ωB97X-D3(BJ) predicts that gaseous V(NHMe)4 (name: tetrakis(methylamido)vanadium) has a Hirshfeld partial charge on vanadium of 0.45 e, a Hirshfeld charge on each methylamido ligand of -0.11 e, a Hirshfeld ρ<sub>s</sub>(V) of 0.99 and a Hirshfeld spin population on each methylamido ligand of 0.00. ωB97X-D3(BJ) predicts that gaseous VEt3(OH) (name: triethyl(hydroxo)vanadium) has a Hirshfeld partial charge on vanadium of 0.46 e, a least positive Hirshfeld charge on one ethyl ligand of -0.10 e, a most positive Hirshfeld charge on one ethyl ligand of -0.08 e, a q<sub>Hirshfeld</sub>(OH) of -0.17 e, a Hirshfeld ρ<sub>s</sub>(V) of 1.00 and a lowest Hirshfeld spin population on one ethyl ligand of -0.02.